Simulation summary

1. Rb2ZrBr3Cl3 [Fmm2]: MS1 (remark: doubtful: the cell and its end members may not have kept one structure) energy of mixing ΔE_mix (reference states: Rb2ZrBr6 and Rb2ZrCl6, both in space group Fm-3m) 2.469 meV/atom
2. Rb2ZrBrCl5 [#107]: MS1 energy of mixing ΔE_mix (reference states: Rb2ZrBr6 and Rb2ZrCl6, both in space group Fm-3m) 1.867 meV/atom
3. Rb2ZrBr5Cl [#107]: DFT-r2SCAN energy of mixing ΔE_mix (reference states: Rb2ZrBr6 and Rb2ZrCl6, both in space group Fm-3m) 1.896 meV/atom